Computed values

[PBE disordered spins, mean field] tetragonal MgMnGe (space group #129), transition: Néel: mean-field Néel temperature T_N from disordered spin configurations = 503 K
[r2SCAN disordered spins, mean field] Fe4(OH)3Cl5 (space group P1), transition: Néel: mean-field Néel temperature T_N from disordered spin configurations = 54 K
[PBE disordered spins, mean field] tetragonal Mn2Au (space group #139), transition: Néel: mean-field Néel temperature T_N from disordered spin configurations = 2352 K